Calculated properties

Cu5InSb (P4/mmm) | DFT (PBEsol) (remark: without LO-TO splitting) | highest zone-center phonon frequency 211 cm⁻¹
rhombohedral BaPtZnIn (R3m), uniaxial strain ε = -0.75% along [0001] | DFT (PBEsol) | lowest optical phonon at the zone centre (negative if imaginary) 62.91 cm⁻¹